Simulation summary

Crystal; Symmetry; System; Theory; Remark; Result
delafossite AgRhO2(01-12) slab; R-3m; O termination above AgRh; r2SCAN; -; specific surface energy 1.18 J/m^2
Y3SeBr7; P3m1; -; r²SCAN+rVV10; -; "calculated bandgap in the monolayer limit 3.71 eV; calculated minimum direct band gap of the monolayer 3.80 eV"
ordered Hf0.5Zr0.5O2; Pc; defect pair of substitutional F on the O site and substitutional Si on the Hf site, alloy with ordered site occupancy; HSE06; -; "(+/-) defect level above the top of the valence band 5.02 eV; (+/-) defect level below the bottom of the conduction band 0.56 eV"
Ag2CdZn3Ga2S8(001) slab; P1; AgGaS2 termination above S, from the bulk band edges; r2SCAN; -; conduction band minimum below the vacuum level 4.12 eV
intermetallic Hf3Zr2Fe2(100) slab; C2/m; a half layer of Hf termination above Hf and Zr; r2SCAN; -; mean of the two principal surface stresses (tension positive) 1.3 N/m
Ba2LaMoO6 (barium lanthanum molybdenum oxide); C2/m; (11-1) surface, O termination above LaMoO2, from the bulk band edges; HSE06; -; conduction band minimum below the vacuum level 2.53 eV
CuPt-ordered GaAs0.5P0.5; -; Ga vacancy, 3a site at x = 0, y = 0, z = 0, growth conditions giving the lowest defect formation energy; r²SCAN with HSE06 band edges; further charges may be stable; midgap formation energy 2.26 eV
θ-Al2O3; C2/m; Ga on Al's site next to a vacancy of Al; r2SCAN; -; "complex binding energy for Ga_Al⁰ + V_Al⁰ -> (Ga_Al-V_Al)⁰ (isolated defects minus complex) -0.19 eV; complex binding energy for Ga_Al⁰ + V_Al⁻ -> (Ga_Al-V_Al)⁻ (isolated defects minus complex) -0.14 eV; complex binding energy for Ga_Al⁰ + V_Al²⁻ -> (Ga_Al-V_Al)²⁻ (isolated defects minus complex) 0.14 eV"
Mg3BiN; Pm-3m; interstitial N; r²SCAN with HSE06 band edges; -; luminescence band width at 300 K for capture of an electron by the defect with charge 0 0.23 eV
CaxY1−xVO3 (x = 0.25); Pnma; randomly substituted solid solution; r²SCAN+U; One of its two starts of the spins gave no result, and may have been far lower, so its energies are only upper limits; "mixing energy -5.1 meV/atom; symmetric Margules parameter W -0.135 eV per shared site; net spin magnetic moment per atom 0.35 μB per atom; D_calc 5.23 g/cc; volume expansion relative to Vegard's rule -0.2 %"
stannite Cu2ZnSnS4; -; substitutional N on the S site; DD-RSH-CAM; -; "(0/-) defect level above the top of the valence band 1.31 eV; (0/-) defect level below the bottom of the conduction band 0.25 eV"
coesite (SiO2); -; substitutional P on the Si site, 8f site at (0.22, 0.41, 0.46); HSE06; -; "(+/-) defect level above the top of the valence band 6.01 eV; (+/-) defect level below the bottom of the conduction band 1.69 eV"